DFT results

[r2SCAN] Cu segregant at the Σ3 (111)[1-10] STGB in bcc W, substituting for W 2.0 Å from the boundary plane, one solute atom per 0.70 nm² (remark: this method missed its lab check): segregation energy from a substitutional site in bulk W (negative if bound) = -0.65 eV